First-principles data

(Al, Ta) co-doped SrTiO3 perovskite (1 Al and 1 Ta on Ti sites per 8 f.u.), lowest arrangement found, stress-free, space group Pm by DFT (PBEsol) (remark: not checked against measurements) → frequency of the lowest optical mode at Γ in the 40-atom cell without LO-TO splitting 51 cm-1, Gamma-point frequency of the top optical branch (40-atom cell, nonanalytic term omitted) 855 cm-1
gas-phase oxidative addition of H2O to Ir(CH2CHCH2)(CO)3 to form IrH(CH2CHCH2)(OH)(CO)3 by r²SCAN-D4//ωB97X-D3(BJ) (remark: the same calculation in ωB97M-V missed its lab check on activation energies) → ΔH‡(298 K) relative to separated reactants on the singlet surface 169.9 kJ/mol